First-principles data

Y6CoCu5 [Immm, no. 71] | MACE-MPA-0 (machine-learned potential) | shear modulus (Hill average) 33.49 GPa | Young's modulus (Hill average) 86.82 GPa | Poisson's ratio (Hill average) 0.296 | longitudinal speed of sound in a polycrystal 4.378 km/s | transverse speed of sound in a polycrystal 2.356 km/s | elastic Debye temperature 284.4 K
BaLa2SnO6 [P21/c, no. 14] | SevenNet-0 (machine-learned potential) | shear modulus (Hill average) 40.83 GPa | Young's modulus (Hill average) 106.9 GPa | Poisson's ratio (Hill average) 0.309 | longitudinal speed of sound in a polycrystal 4.889 km/s | transverse speed of sound in a polycrystal 2.571 km/s | elastic Debye temperature 333.3 K
SrTeH6 [C2/m, no. 12] | SevenNet-0 (machine-learned potential) | shear modulus (Hill average) 11.21 GPa | Young's modulus (Hill average) 29.64 GPa | highest zone-centre vibration of the computed cell 1704 cm⁻¹ | Poisson's ratio (Hill average) 0.322 | longitudinal speed of sound in a polycrystal 4.532 km/s | transverse speed of sound in a polycrystal 2.322 km/s
CsRbPdH4 [P-4n2, no. 118] | r2SCAN | shear modulus (Hill average) 5.32 GPa | Young's modulus (Hill average) 14.10 GPa | energy of mixing from Cs2PdH4 and Rb2PdH4 in the P42/mnm structure 7.047 meV/atom | Poisson's ratio (Hill average) 0.325 | longitudinal speed of sound in a polycrystal 2.452 km/s | transverse speed of sound in a polycrystal 1.250 km/s
BiInS3 [Cm] | rVV10 | shear modulus (Hill average) 13.07 GPa | Young's modulus (Hill average) 35.28 GPa | Poisson's ratio (Hill average) 0.350
LaSc3Lu4S12 [Pm] | PET-OMAD-S (machine-learned potential) | shear modulus (Hill average) 24.07 GPa | Young's modulus (Hill average) 64.01 GPa | highest zone-centre vibration of the computed cell 329.8 cm⁻¹ | energy of mixing from LaLuS3 and ScLuS3 in the Pnma structure 9.256 meV/atom | Poisson's ratio (Hill average) 0.330 | longitudinal speed of sound in a polycrystal 4.233 km/s
Sc4IrRh3Pt4Zn4 [P-43m, no. 215] | PET-OMat-S (machine-learned potential) | shear modulus (Hill average) 43.86 GPa | Young's modulus (Hill average) 120.2 GPa | highest zone-centre vibration of the computed cell 290.4 cm⁻¹ | energy of mixing from ScRhPtZn and ScIrPtZn in the F-43m structure -0.033 meV/atom | Poisson's ratio (Hill average) 0.371
Mg2SiO4 [P-3m1, no. 164] | HSE06 | shear modulus (Hill average) 70.40 GPa | Young's modulus (Hill average) 177.4 GPa | elastic constant C11 180.7 GPa | elastic constant C12 83.63 GPa | elastic constant C13 64.49 GPa | elastic constant C33 359.0 GPa [measured: Mg2SiO4 (orthorhombic, Pnma): Young's modulus 201 GPa (293 K, polycrystal average from single-crystal data); Mg2SiO4 (wadsleyite (β)): shear modulus 114 GPa (single crystal, 298 K, isotropic aggregate value)]
Ba2SnBi2 [C2/m, no. 12] | PET-OMat-S+D3(BJ) (machine-learned potential) | shear modulus (Hill average) 9.54 GPa | Young's modulus (Hill average) 25.75 GPa | highest zone-centre vibration of the computed cell 141.3 cm⁻¹ | Poisson's ratio (Hill average) 0.350 | longitudinal speed of sound in a polycrystal 2.434 km/s | transverse speed of sound in a polycrystal 1.171 km/s
Ga2Te5 [I4/m] | PET-OMat-S (machine-learned potential) | shear modulus (Hill average) 15.97 GPa | Young's modulus (Hill average) 35.34 GPa | elastic constant C11 33.38 GPa | elastic constant C12 -3.49 GPa | elastic constant C13 7.66 GPa | elastic constant C33 53.59 GPa
Mg2ZnO3 [C2/c, no. 15] | PBEsol | shear modulus (Hill average) 103.5 GPa | Young's modulus (Hill average) 257.8 GPa | Poisson's ratio (Hill average) 0.246 | longitudinal speed of sound in a polycrystal 8.051 km/s | transverse speed of sound in a polycrystal 4.675 km/s | elastic Debye temperature 730.0 K
CoOs3Ga [Cm, no. 8] | MACE-MPA-0 (machine-learned potential) | shear modulus (Hill average) 91.25 GPa | Young's modulus (Hill average) 242.9 GPa | highest zone-centre vibration of the computed cell 168.0 cm⁻¹ | energy of mixing from Os4Ga and Co4Ga in the I4/m structure 6.024 meV/atom | Poisson's ratio (Hill average) 0.331 | longitudinal speed of sound in a polycrystal 4.569 km/s
Co2Pd2Ni5 [C2/m] | EAM (force field) | shear modulus (Hill average) 59.48 GPa | Young's modulus (Hill average) 159.0 GPa | highest zone-centre vibration of the computed cell 267.2 cm⁻¹ | Poisson's ratio (Hill average) 0.337 | longitudinal speed of sound in a polycrystal 5.004 km/s | transverse speed of sound in a polycrystal 2.484 km/s
Mg12Sc [I4/mmm, no. 139] | SevenNet-0 (machine-learned potential) | shear modulus (Hill average) 13.45 GPa | Young's modulus (Hill average) 36.24 GPa | elastic constant C11 61.97 GPa | elastic constant C12 27.51 GPa | elastic constant C13 29.08 GPa | elastic constant C33 59.58 GPa
MoIr2Co [I4/mmm, no. 139] | SevenNet-0 (machine-learned potential) | shear modulus (Hill average) 62.81 GPa | Young's modulus (Hill average) 173.8 GPa | elastic constant C11 321.9 GPa | elastic constant C12 231.9 GPa | elastic constant C13 230.9 GPa | elastic constant C33 251.8 GPa
Ru3Cu2Al5 [P2/m] | PET-OMat-S (machine-learned potential) | shear modulus (Hill average) 90.35 GPa | Young's modulus (Hill average) 228.5 GPa | highest zone-centre vibration of the computed cell 401.7 cm⁻¹ | Poisson's ratio (Hill average) 0.265 | longitudinal speed of sound in a polycrystal 6.352 km/s | transverse speed of sound in a polycrystal 3.594 km/s